DFT results

Formula	System	Method	Remark	Result
a shorted capacitor of wurtzite Al0.67Sc0.33N (0001) on Pt(111) and under W-ended WN(0001)	8 cation planes thick, ordered alloy with zigzag chains of the rarer cation, fcc Pt and NiAs-type WN strained to fit the film, abrupt single-domain model, polarized away from the top interface, at the interface that the polarization points away from	r2SCAN+rVV10	not checked against measurements	number of contacts from film N to electrode W, normalized by interface area 25.3 per nm²; length of the shortest contact between nitrogen in the film and tungsten in the electrode 2.24 Å; average N(film)–W(electrode) bond length 2.31 Å; number of contacts from film Al to electrode W, normalized by interface area 14.5 per nm²; length of the shortest contact between aluminum in the film and tungsten in the electrode 2.63 Å; average Al(film)–W(electrode) bond length 2.85 Å
clean Cu(111)	N atom (bonded to 2 H and C, and to Cu of the surface) of intact adsorbed tBuNH2, adsorption density 1.14 nm⁻²	r2SCAN+rVV10	-	bond distance R(N–H) 1.02 Å; bond distance R(N–C) 1.50 Å; N–Cu bond length to the surface 2.10 Å; height relative to the topmost heavy atom of the surface before adsorption 2.3 Å
Pca2_1 HfO2 (111) slab in vacuum (5 cation layers)	polar c axis, 1×2 supercell, 3 OH⁻ adsorbed on the positive surface and as many H⁺ on the negative surface per 90 Å² cell	r2SCAN+rVV10	not checked against measurements; includes the effect of the field from its faces' net charge	surface excess stress per side of the slab, parallel to the 7.11 Å cell axis (negative if compressive) 4.88 N/m; absolute off-diagonal in-plane component of the excess stress tensor per face, with one axis along the 7.11 Å cell edge 0.25 N/m
a-GaZnO (Ga:Zn = 1:2)	Zn atom (bonded to 4 O; 2.52 Å from the defect) at interstitial H (charge +1; as a hydroxyl; nearest metals Zn at 2.3 Å, Zn at 2.5 Å, Ga at 2.6 Å, Zn at 2.8 Å and Ga at 2.9 Å)	r2SCAN	not checked against measurements; a learned potential made the glass; includes a lasting rearrangement of the glass; without the cell's charged background, about 0.2 eV higher per unit of positive charge; with the core hole its sign may differ	initial-state contribution to the Zn 1s binding energy shift from the average over Zn atoms in the defect-free film -0.21 eV; Zn 1s binding energy shift without final-state effects, relative to the same atom in the absence of the defect -0.16 eV